Simulation summary

Within r2SCAN+SOC, electrons in Ca3AsCl3 (space group Pm-3m) is found to have a Seebeck coefficient at 600 K (doping 1e+18 per cm³) of -625 μV/K, a Seebeck coefficient at 600 K (doping 1e+19 per cm³) of -428 μV/K, a Seebeck coefficient at 600 K (doping 1e+20 per cm³) of -236 μV/K and a Seebeck coefficient at 600 K (doping 1e+21 per cm³) of -86 μV/K.
Within r2SCAN+SOC, holes in HgZnS2 (space group P-4m2) (remark: The undoped crystal's own electrons and holes change the coefficient by 10 μV/K or more up to 10¹⁸ per cm³ at 900 K, and the second set's often at heavier doping and lower temperature too. Those values hang on the gap, and on giving electrons and holes the same relaxation time. r2SCAN usually makes a gap too narrow. HSE06 gives these bands a gap of 1.54 eV) is found to have a Seebeck coefficient at 600 K (doping 1e+18 per cm³) of 627 μV/K, a Seebeck coefficient at 600 K (doping 1e+19 per cm³) of 429 μV/K, a Seebeck coefficient at 600 K (doping 1e+20 per cm³) of 240 μV/K and a Seebeck coefficient at 600 K (doping 1e+21 per cm³) of 104 μV/K.
Within r2SCAN+SOC, electrons as charge carriers in YBiO₄ (space group No. 88) is found to have a Seebeck coefficient at 600 K (doping 1e+18 per cm³) of -467 μV/K, a Seebeck coefficient at 600 K (doping 1e+19 per cm³) of -273 μV/K and a Seebeck coefficient at 600 K (doping 1e+20 per cm³) of -109 μV/K.
Within HSE06+SOC, valence-band holes in Ba₂Mg(BO₃)₂ (space group No. 166) is found to have a Seebeck coefficient at 600 K (doping 1e+18 per cm³) of 667 μV/K, a Seebeck coefficient at 600 K (doping 1e+19 per cm³) of 469 μV/K, a Seebeck coefficient at 600 K (doping 1e+20 per cm³) of 275 μV/K and a Seebeck coefficient at 600 K (doping 1e+21 per cm³) of 113 μV/K.
Within r2SCAN+SOC, valence-band holes in defect chalcopyrite zinc gallium selenide (space group No. 82) is found to have a Seebeck coefficient at 600 K (doping 1e+18 per cm³) of 647 μV/K, a Seebeck coefficient at 600 K (doping 1e+19 per cm³) of 449 μV/K, a Seebeck coefficient at 600 K (doping 1e+20 per cm³) of 259 μV/K and a Seebeck coefficient at 600 K (doping 1e+21 per cm³) of 111 μV/K.
Holes in MgB2O4 (space group C2/c) was studied in HSE06+SOC, where its Seebeck coefficient at 600 K (doping 1e+18 per cm³) equals 835 μV/K, its Seebeck coefficient at 600 K (doping 1e+19 per cm³) equals 636 μV/K, its Seebeck coefficient at 600 K (doping 1e+20 per cm³) equals 438 μV/K and its Seebeck coefficient at 600 K (doping 1e+21 per cm³) equals 239 μV/K.
Electrons as charge carriers in thallium metaphosphate (TlPO₃) (space group No. 14) was studied in HSE06+SOC, where its Seebeck coefficient at 600 K (doping 1e+18 per cm³) equals -576 μV/K, its Seebeck coefficient at 600 K (doping 1e+19 per cm³) equals -378 μV/K, its Seebeck coefficient at 600 K (doping 1e+20 per cm³) equals -187 μV/K and its Seebeck coefficient at 600 K (doping 1e+21 per cm³) equals -43 μV/K.
Within HSE06+SOC, valence-band holes in Sr₂InTaO₆ (space group No. 225) is found to have a Seebeck coefficient at 600 K (doping 1e+18 per cm³) of 825 μV/K, a Seebeck coefficient at 600 K (doping 1e+19 per cm³) of 626 μV/K, a Seebeck coefficient at 600 K (doping 1e+20 per cm³) of 429 μV/K and a Seebeck coefficient at 600 K (doping 1e+21 per cm³) of 235 μV/K.